Computed values

PBEsol predicts that neutral Fe_Ge (site 2 of 3) in cubic Fe11Ge5 (space group Pm-3m) (32-atom supercell, Ge-rich conditions) has an energy of formation of 0.97 eV.
PET-OMAD-S (machine-learned potential) gives Pb_Ag in orthorhombic AgCu2PS4 (space group Pmn2_1) (1 out of 4) a substitution energy E_sub of 0.27 eV.